Formula  Symmetry  System  Theory  Remark  Result
Be–V pair (neutral atoms, isolated)  -  lowest-energy electronic solution found, interaction potential in units of the bare nucleus–nucleus Coulomb energy  scalar-relativistic r2SCAN  not checked against measurements  screening function (0.07 Å apart) 0.613; screening function (0.1 Å apart) 0.517; screening function (0.125 Å apart) 0.455; screening function (0.15 Å apart) 0.404; screening function (0.2 Å apart) 0.321; screening function (0.25 Å apart) 0.254
gaseous NbOF2  -  name: difluorooxoniobium  ωB97M-V//ωB97X-D3(BJ)  not checked against measurements  vertical ionization energy 9.18 eV; adiabatic ionization energy 8.83 eV; vertical electron affinity 1.47 eV; adiabatic electron affinity 1.59 eV; anion vertical detachment energy 1.68 eV
aqueous cleavage of the Si-N bond of Si(OSi(OH)3)(OH)2-NHSiH3 (a cluster model of nitride with silica on it) by OH⁻  -  3 additional explicit water molecules, 1 M etchant, associative mechanism  ωB97M-V/SMD//B3LYP-D4  this method missed its lab check  electronic energy of the reactant complex relative to the separated reactants -109.9 kJ/mol; electronic energy of the first transition state relative to the separated reactants (Si-O forms and H transfer) -70.4 kJ/mol; electronic energy of the first intermediate relative to the separated reactants (adduct) -96.3 kJ/mol; electronic energy of the second transition state relative to the separated reactants (H transfer) -62.6 kJ/mol; electronic energy of the second intermediate relative to the separated reactants (adduct) -100.4 kJ/mol; electronic energy of the third transition state relative to the separated reactants (Si-N breaks) -98.5 kJ/mol
the asymmetric 48.9° grain boundary (1 -4 0)/(-10 -2 7) (Σ51) in fcc Al  -  -  r2SCAN  -  radius of the largest interstitial hole, to the nearest nucleus 2.22 Å
hexagonal Ru  P63/mmc, no. 194  substitutional argon atom  PBEsol + defect scattering theory  -  residual resistivity in the dilute limit (averaged over directions) 11.4 μΩ cm per at.%
trigonal tungsten carbide W2C  P-31m, no. 162  Co in solid solution, rich conditions defined by equilibrium with the elemental solids or by vacancy formation energies falling to zero, other intermetallic or compound phases disregarded  RPBE on r2SCAN geometries  not checked against measurements  equilibrium activation energy of diffusion as an interstitial, from its most stable site (W-rich) 3.93 eV; equilibrium activation energy of diffusion as an interstitial, from its most stable site (C-rich) 3.98 eV
interstitial F in amorphous Ga-Zn oxide (Ga:Zn = 1:1)  -  at a site where it rests at charge -1 as a fluoride ion, with F bonded to Zn at 2.03 Å, Zn at 2.05 Å, Fermi level at the conduction band minimum, against ½F2  HSE06  a learned potential made the glass; not checked against measurements; one site in one model  formation energy (charge -1) -3.59 eV
4H-SiC  P63mc, no. 186  beryllium at the carbon position, site 2a, first coordination shell 4 × Si, average site–Si distance 1.89 Å  DD-RSH-CAM  -  distance from the Be atom to its nearest neighbour, Si (charge +1) 2.10 Å; displacement of the Be atom from the lattice site (charge +1) 0.03 Å; distance from the Be atom to its nearest neighbour, Si (charge 0) 1.99 Å; displacement of the Be atom from the lattice site (charge 0) 0.08 Å; distance from the Be atom to its nearest neighbour, Si (charge -1) 1.97 Å; displacement of the Be atom from the lattice site (charge -1) 0.07 Å
NiAl(110) (clean surface)  -  surface Ni atom (bonded to 6 Al and 4 Ni, and to Ga of the adsorbate; 0.2 Å below the adsorbate-free surface's top heavy atom) beside intact adsorbed GaCl3, adsorbate coverage of 1.08 per nm²  RPBE ΔSCF on r2SCAN+rVV10 geometries  its lab check passed, but had no case like this; at best metastable, as a reacted form is lower  core-level Ni 2p3/2 binding energy (from the Fermi level, calibrated to one measured line) 853.14 eV; core-level Ni 2p3/2 binding-energy shift (relative to the substrate's own line) 0.27 eV
gaseous WS  -  name: tungsten monosulfide  binary-encounter-Bethe (BEB) theory on Hartree-Fock orbitals with an ωB97M-V threshold  not checked against measurements; its ionization threshold is unsure; Hartree-Fock's electronic state may differ from DFT's; a ground state's spin is unsure  electron-impact ionization rate coefficient (Maxwellian electrons, kT = 2 eV) 7.2e-16 m³/s; electron-impact ionization rate coefficient (Maxwellian electrons, kT = 3 eV) 4.2e-15 m³/s; electron-impact ionization rate coefficient (Maxwellian electrons, kT = 5 eV) 2.1e-14 m³/s; electron-impact ionization rate coefficient (Maxwellian electrons, kT = 10 eV) 8.4e-14 m³/s
TiN(100) (clean surface)  -  C atom (in C5H5Ru; bonded to H, 2 C and Ru; one of 5 alike) of the adsorbed product of the step RuCp2 → Ru(C5H5)* + C5H5*, adsorbate coverage of 0.86 per nm²  RPBE ΔSCF on r2SCAN+rVV10 geometries  not checked against measurements; the product may have lower forms  core-level C 1s binding-energy shift (relative to C bonded to H, 2 C and Ru in gaseous RuCp2, after adding the adsorbate-free surface's work function) -2.62 eV
Cu3Au-type PtCu3  -  r²SCAN geometry  r2SCAN with spin–orbit coupling + Boltzmann transport with a constant relaxation time  the same calculation in r2SCAN missed its lab check on Hall coefficients for a constant mean free path; the mean Hall coefficient's sign depends on the scattering that is assumed  ordinary weak-field Hall coefficient at 295 K (negative if electron-like) -0.364 ×10⁻¹⁰ m³/C
amorphous In-Ga-Zn oxide (In:Ga:Zn = 2:1:1)  -  O atom (of those within 4 Å) whose 1s level changes most at an O vacancy (charge +2)  r2SCAN with half a core hole  such values missed their lab check; a learned potential made the glass; some sites aren't minima in HSE06; some sites include a lasting rearrangement of the glass  centroid of the O K-edge absorption (over 528 to 548 eV, with 1 eV broadening, calibrated to ZnO's measured peak, highest of 16 sites) 539.28 eV; scatter (1σ) of the centroid of the O K-edge absorption (over 16 sites) 0.36 eV; shift of the onset of the O K-edge absorption (relative to the same atom without the defect, mean over 16 sites) -0.20 eV; shift of the onset of the O K-edge absorption (relative to the same atom without the defect, lowest of 16 sites) -0.98 eV; shift of the onset of the O K-edge absorption (relative to the same atom without the defect, highest of 16 sites) 0.32 eV; scatter (1σ) of the shift of the onset of the O K-edge absorption (over 16 sites) 0.39 eV
monoclinic (P21/c) Hf0.5Zr0.5O2 with Sc on 6.25% of the cation sites and compensating vacancies on 1.56% of the O sites  -  clamped to the polar phase's (111) plane at +1% biaxial strain, in its own lowest orientation, one quasi-random Hf15Zr15Sc2O63 cell  r2SCAN+rVV10  -  mean Born effective charge of Sc 3.90 e; mean Born effective charge of Hf 5.17 e; mean Born effective charge of Zr 5.26 e; mean Born effective charge of O -2.61 e
amorphous InGaZnO4 generated with a cooling rate of 270 K/ps  -  Ga atom (bonded to 4 O; 3.26 Å from the defect) at an O vacancy holding one H (charge +1; as H on metal; the missing O was bonded to 1 In, 1 Ga and 2 Zn; nearest metals Ga at 1.9 Å, Zn at 2.4 Å, Zn at 2.5 Å, In at 2.8 Å and Ga at 3.3 Å)  r2SCAN  not checked against measurements; a learned potential made the glass; without the cell's charged background, about 0.2 eV higher per unit of positive charge; with the core hole its sign may differ  initial-state Ga 1s binding-energy shift (relative to its element's mean in the defect-free film) 0.43 eV; initial-state Ga 1s binding-energy shift (relative to the same atom without the defect) -0.08 eV
MeOH adsorbed on chlorinated monoclinic HfO2(-111), with 2.3 terminal Cl and 6.9 bridging Cl per nm²  -  molecular adsorption, coverage 0.76 nm⁻²  ωB97M-V//r2SCAN+rVV10  not checked against measurements  adsorption energy (negative if bound) -0.56 eV